[LAK on r²SCAN geometries] a-InGaZnO4 obtained at a quenching rate of 3 K ps⁻¹, Ga atom (bonded to 5 O; 3.42 Å from the defect) at an O vacancy (charge +2; the missing O was bonded to 3 In and 1 Zn; nearest metals In at 2.2 Å, In at 2.3 Å, In at 2.6 Å, Zn at 2.7 Å and Ga at 3.1 Å) (remark: such values missed their lab check; a learned potential made the glass; the sign means little, as η is near 1): ⁷¹Ga quadrupolar coupling constant C_Q = 22.1 MHz